DFT results

With r2SCAN+rVV10, we obtain for Nb8Hf8CsSi16Sb9Te7 [Cm] an elastic shear modulus of 30 GPa and an E-modulus of 74 GPa.

With r2SCAN, we obtain for clinopyroxene MgGeO3 [C2/c] an elastic shear modulus of 74 GPa and an E-modulus of 186 GPa.

Calculations on ZrNF [R-3m] with r2SCAN+rVV10 yield an elastic shear modulus of 76 GPa and an E-modulus of 201 GPa.

With r2SCAN+rVV10, we obtain for CsNi3Ge2Si2 [R-3m] an elastic shear modulus of 29 GPa and an E-modulus of 71 GPa.

With r2SCAN, we obtain for AuNb2TaC2S [P-6m2] an elastic shear modulus of 92 GPa and an E-modulus of 239 GPa.

Calculations on Pd6Ca2B [Fm-3m] with r2SCAN yield an elastic shear modulus of 48 GPa and an E-modulus of 129 GPa.

With r2SCAN, we obtain for Hf2Al2MgY2CaO12 [I-42d] an elastic shear modulus of 81 GPa and an E-modulus of 205 GPa.

Calculations on Pt2As3 [R-3c] with r2SCAN yield an elastic shear modulus of 48 GPa and an E-modulus of 129 GPa.

Calculations on TaNdO4 [P2_1/c] with r2SCAN yield an elastic shear modulus of 50 GPa and an E-modulus of 136 GPa.

Calculations on Sr8Ca8Y7Ru8O48B [P1] with r2SCAN yield an elastic shear modulus of 67 GPa and an E-modulus of 173 GPa.

Calculations on AlCaGeN3 [Cc] with r2SCAN+rVV10 yield an elastic shear modulus of 84 GPa and an E-modulus of 216 GPa.

With PBEsol, we obtain for Na2B4N5H [Pnma] an elastic shear modulus of 35 GPa and an E-modulus of 89 GPa.

Calculations on In3Mg20Nd6 [R-3m] with r2SCAN yield an elastic shear modulus of 30 GPa and an E-modulus of 74 GPa.

Calculations on BiY3O7 [Cmcm] with r2SCAN yield an elastic shear modulus of 83 GPa and an E-modulus of 212 GPa.

With r2SCAN, we obtain for Al4Zr6N3 [C2/m] an elastic shear modulus of 96 GPa and an E-modulus of 238 GPa.

Calculations on PrNiGe3 [I4mm] with LDA yield an elastic shear modulus of 51 GPa and an E-modulus of 132 GPa.